Simulation summary

When a two-dimensional structure of ordered SiSe₁.₅S₀.₅ is calculated with GGA-PBEsol (remark: doubtful: it includes the strain energy of another functional's geometry), the alloy formation energy referenced to the corresponding SiS₂ and SiSe₂ sheets is 2.308 meV/atom.